Calculated properties

Task: estimate the PBEsol on r2SCAN geometries result for the (110) APB in boron arsenide (BAs) (F-43m) (after in-plane rigid-body translation from the ideal structure, hole concentration 10×10²⁰ cm⁻³) (remark: not checked against measurements).
Answer: fault energy per unit area 275 mJ/m²

Q: What does LDA on r2SCAN geometries give for the (11-20) prismatic stacking fault in silicon carbide (SiC) (P6_3mc) (displacement vector 1/2[1-101]) (remark: not checked against measurements)?
A: The fault energy per unit area is 1419 mJ/m².

Q: What does LDA on r2SCAN geometries give for the (0001) I1 intrinsic stacking fault in gallium nitride (GaN) (P6_3mc) (hole concentration 2×10²⁰ cm⁻³) (remark: not checked against measurements)?
A: The fault energy per unit area is 18.7 mJ/m².

Q: What does PBEsol on r2SCAN geometries give for the (110) APB in gallium arsenide (GaAs) (F-43m) (after shear displacement parallel to the boundary plane, starting from the ideal structure) (remark: not checked against measurements)?
A: The fault energy per unit area is 421 mJ/m².

Q: What does PBEsol on r2SCAN geometries give for the intrinsic stacking fault (ISF) on (111) in zinc sulfide (ZnS) (F-43m) (n = 2×10²⁰ cm⁻³) (remark: not checked against measurements)?
A: The fault energy per unit area is 14.6 mJ/m².

Q: What does PBEsol on r2SCAN geometries give for the intrinsic stacking fault on (111) in BN (F-43m) (under 3% compressive strain along the plane's normal, counting the work against that constant stress) (remark: not checked against measurements)?
A: The fault energy per unit area is 312 mJ/m².

Task: estimate the PBEsol on r2SCAN geometries result for the intrinsic stacking fault (ISF) on (111) in ruthenium (Ru) (Fm-3m) (εxx = εyy = +2%, with x and y in the plane) (remark: not checked against measurements).
Answer: fault energy per unit area -720 mJ/m²

Q: What does LDA on r2SCAN geometries give for the (111) coherent twin boundary in carbon (C) (Fd-3m) (stretched by 3% perpendicular to the plane, with the work term for that constant stress included) (remark: not checked against measurements)?
A: The fault energy per unit area is 19.5 mJ/m².